Calculated properties

With optB86b-vdW, we obtain for a (100) thin film of MoB (approximately 8 Å thick, with W on the outermost Mo sites) a density of states N(E) averaged over approximately EF ± 0.2 eV of 0.587 states/eV per atom.

Calculations on the NiTaGe(010) surface (Pnma, #62) (7.5 Å thick layer) with SG4 yield a density of states N(E) averaged over approximately EF ± 0.2 eV of 0.803 states/eV per atom.

With DFT-LDA, we obtain for the VO2(101) surface (I4/m, #87) (8.1 Å thick layer) (remark: doubtful: it includes the strain energy of another functional's geometry) a surface energy γ of 1.22 J/m^2.

With r²SCAN, we obtain for bismuth incorporated on the magnesium sublattice (site 2 of 2) in V2Mg3O8 (Cmce, #64) (1/6 substitution) a net μ_spin per cell of 1 μB and a maximum spin magnetic moment on a single atom of 0.413 μB.

With HSE06+D3, we obtain for MgCd2Cl6 (C2/m) an average interlayer spacing of 5.971 Å.

With WC, we obtain for Ga2BaO4 (P6322, #182) an electron band mass of 0.35 m_e.

Calculations on a neutral H interstitial in SrPb2SnTe4 (P4/mmm) (32-atom cell, from the pure elements) with r²SCAN yield an energy of formation of 1.19 eV.

With r2SCAN+rVV10, we obtain for the NiPdSb(110) surface (F-43m, #216) (8.3 Å thick layer) a density of states N(E) averaged over approximately EF ± 0.2 eV of 0.713 states/eV per atom.

Calculations on a neutral selenium vacancy (4-fold site) in Zn6CdPbSe8 (P-42m, #111) (cell size N_atoms = 32) with GGA-PBEsol yield a theoretical widest gap in the density of states around EF of 0.454 eV and a theoretical energy separation between the highest filled and lowest empty states of 0.454 eV.

Calculations on ZnPtHfMg (F-43m, #216) with PET-OMAD-S (machine-learned potential) (remark: without LO-TO splitting) yield a highest phonon wavenumber at q = 0 (without LO–TO splitting) of 272 1/cm.

Calculations on YHBrI (P-3m1) with MS0 (remark: doubtful: differences from other cells or methods may come from unequal k-meshes, smearings or other settings) yield a harmonic mean of the directional hole effective masses of 1.051 m_e.

With DFT-LDA, we obtain for AlAu2Sc (Fm-3m, #225) a density of states N(E) averaged over approximately EF ± 0.4 eV of 0.416 states/eV per atom.

Calculations on the Al2AgTi(100) surface (I-4m2, #119) (5.8 Å thick layer) with HSE (remark: doubtful: it includes the strain energy of another functional's geometry) yield a surface energy γ of 1.65 J/m^2.

Calculations on diamond cubic Si (Fd-3m) with SOGGA yield a theoretical widest gap in the density of states around EF of 0.375 eV and a theoretical energy separation between the highest filled and lowest empty states of 0.375 eV. Experimentally, Si (Fd-3m) has a band gap of 1.12 eV (diamond structure).

Calculations on Al2Ga2NP3 (P3m1, #156) with SevenNet-l3i5+D3(BJ) (machine-learned potential) yield a min. optical phonon freq. at Γ (imag. as negative) of 63.64 1/cm.

With SevenNet-l3i5 (machine-learned potential), we obtain for boron incorporated on the germanium sublattice (site 1 of 9) in Ge9Si5 (Imm2, #44) (1/18 substitution) a ΔE_sub of 0.74 eV.